Computed values

compound	symmetry	system	theory	remark	result
adsorbate-free (100) surface of Si0.5Ge0.5 with p(2×2)-ordered tilted dimers	-	surface Si atom (bonded to 3 Ge, and to Cl of the adsorbate; 0.5 Å below the adsorbate-free surface's top heavy atom) beside reacted SiCl4 (split into Cl3Si (on Ge) and Cl (on Si)), adsorbate coverage of 0.82 per nm²	r2SCAN ΔSCF on r2SCAN+rVV10 geometries	its lab check passed, but had no case like this; one random arrangement of the alloy; other products may be lower	BE(Si 2p3/2) relative to E_vac of the surface prior to adsorption (single-line experimental calibration) 105.04 eV; Si 2p3/2 relative binding energy (substrate line set to zero) 0.83 eV; Si 2p3/2 initial-state shift vs. the substrate line 0.66 eV; final-state (screening) contribution to the Si 2p3/2 binding energy shift from the substrate line 0.17 eV
aqueous hydrolysis of the silicon–nitrogen bond by H2O in silicon nitride modeled as the Si(NH2)2(OH)-NHSiH3 cluster	-	associative pathway in pure water, 4 extra explicit H2O	r2SCAN-D4/SMD//B3LYP-D4	this method missed its lab check; ωB97M-V's Si-N barriers are far below those from measured etch rates	Gibbs free energy barrier at 25 °C (largest rise from the reactants or any preceding minimum) 46.7 kJ mol⁻¹; lg(k/s⁻¹) per bond from Eyring theory in pure H2O at 25 °C 4.6
a single Sn adatom on Ir(111)	-	unreacted with the surface	RPBE	the same calculation in r2SCAN+rVV10 missed its lab check	adatom adsorption energy vs. free atom, sign chosen so that positive means bound 4.08 eV
m-zirconium dioxide	-	Cr_Zr defect, charge 0, spin 1, about C1 symmetry, nucleus: O with 1 Cr at 1.79 Å and 2 Zr at 2.25 to 2.27 Å, 1.79 Å from the atom with the most spin	DD-PBE0 on HSE06 geometries	-	¹⁷O hyperfine coupling (A_xx + A_yy + A_zz)/3 5.71 MHz; anisotropic ¹⁷O hyperfine coupling constant b (A∥ = a + 2b) -7.22 MHz; ¹⁷O quadrupolar coupling constant C_Q 3.43 MHz; site spin magnetisation (Voronoi-cell integration) -0.054 electrons
copper	Fm-3m	cleavage along a (111) plane decorated with H interstitials, hydrogen sheet concentration 2.01/nm², equivalent to 1 in every 9 primitive planar cells, neutral supercell, split at an interlayer distance of 2.06 Å	r2SCAN+rVV10 on r2SCAN geometries	not checked against measurements	ideal work of separation to form two relaxed surfaces 3.48 J/m2
Zn2SiO4 in the amorphous state	-	reaction Zn-O + NH3 → Zn-NH2 + H-O of one molecule with one Zn-O bond, at one 2.01 Å bond picked for a low transition state and for a low product, with the attacked Zn bonded to 4 O, and the leaving O to 1 Si and 2 Zn at angles of 94° and 143° to the bond, in the product	r2SCAN+rVV10	a learned potential made the glass; other bonds change too	Zn···O separation of the attacked centre and the leaving atom 2.98 Å; Zn(attacked)–N(molecule) distance 1.90 Å; distance between the N of the molecule and the transferred H 3.40 Å; O(leaving)–H(transferred) distance 0.99 Å
gaseous AlClBr	-	name: bromochloroaluminium	binary-encounter-Bethe (BEB) theory on G0W0 levels//ωB97X-D3(BJ)	not checked against measurements	electron energy at which the ionization cross section peaks 60 eV
amorphous mixed oxide of indium, gallium and zinc in the atomic proportions 3:1:1	-	O atom (of a hydroxyl; neighbours Ga at 2.07 Å (which has 5 O), Ga at 2.23 Å (6 O), In at 2.26 Å (6 O); H at 0.984 Å; 0.98 Å from the defect) at interstitial H (charge -1; as a hydroxyl; nearest metals Ga at 2.5 Å, In at 2.7 Å, Ga at 2.7 Å, In at 2.9 Å and Ga at 3.1 Å)	r2SCAN ΔSCF	a learned potential made the glass; it may ionize in a larger cell; metals trap two of the electrons, and in HSE06 such forms are almost never as stable as charge +1; includes a lasting rearrangement of the glass; without the cell's charged background, about 0.2 eV higher per unit of positive charge	ΔE_B(O 1s) with respect to the pristine-film O average 1.27 eV
molybdenum mononitride	Pnma	Cl_i defect, minimum-energy configuration, Cl_N plus kicked-out N, Cl coordination 6 Mo + 7 N, off-lattice host N, μ_Cl from HCl (reactant) and H2 (product)	r2SCAN	not checked against measurements; the defect's cell may have distorted, which slightly raises its energy; the small cell strains the interstitial, raising its energy	energy of solution ΔE_sol (ZPE not included) 6.73 eV; E_sol (with ZPE) 6.75 eV
molybdenum phosphide	P-6m2	Nb_Mo defect, Δμ_i ≤ 0 and vacancy E_f ≥ 0 as the only bounds on the rich limits, no limits from other compounds	r2SCAN	not checked against measurements	dissolution energy of Nb from bulk Nb (Mo-rich) -0.62 eV; dissolution energy of Nb from bulk Nb (P-rich) -2.04 eV
sphalerite-type cadmium telluride	-	Pd_Cd defect	r2SCAN+rVV10	the spin is unsure	unpaired electron count at charge +1 3; unpaired electron count at charge 0 2; unpaired electron count at charge -1 1; unpaired electron count at charge -2 0.0; Pd local moment for q = +1 (PAW sphere) 0.84 μ_B; Pd local moment for q = 0 (PAW sphere) 0.71 μ_B
Ga_Si point defect close to the interface of amorphous SiO2 on amorphous InGaZnO4	-	1.3 Å into the amorphous SiO2 from interface 1, at a site bonded to 4 O, Fermi level at the VBM of amorphous InGaZnO4, against α-Ga and Si	r2SCAN	one site in one model; not checked against measurements	formation energy, charge state 0 5.51 eV; formation energy, charge state -1 5.57 eV